DFT results

[HSE06 fit to orders] Li₃CrO₄ [No. 31], transition: Curie: MFA Curie temperature from a fit to magnetic orderings calculated with HSE06 = 2 K, θ_CW (HSE06, fit to magnetic configurations) = 2 K, magnon bandwidth from HSE06 energy mapping = 2 meV, spin-wave stiffness constant from a fit to HSE06 energies of magnetic configurations = 4 meV Å²
[HSE06 fit to orders] NiMnSc2O6 [P21/c], transition: Curie: MFA Curie temperature from a fit to magnetic orderings calculated with HSE06 = 24 K, θ_CW (HSE06, fit to magnetic configurations) = 23 K, magnon bandwidth from HSE06 energy mapping = 11 meV, spin-wave stiffness constant from a fit to HSE06 energies of magnetic configurations = 3 meV Å²
[HSE06 fit to orders] Y₂MnFeO₆ [No. 14], transition: Curie: MFA Curie temperature from a fit to magnetic orderings calculated with HSE06 = 331 K, θ_CW (HSE06, fit to magnetic configurations) = -370 K, magnon bandwidth from HSE06 energy mapping = 46 meV, spin-wave stiffness constant from a fit to HSE06 energies of magnetic configurations = 563 meV Å²
[HSE06 fit to orders] HfV₂O₆ [No. 60], transition: Curie: MFA Curie temperature from a fit to magnetic orderings calculated with HSE06 = 69 K, θ_CW (HSE06, fit to magnetic configurations) = 69 K, magnon bandwidth from HSE06 energy mapping = 58 meV, spin-wave stiffness constant from a fit to HSE06 energies of magnetic configurations = 34 meV Å²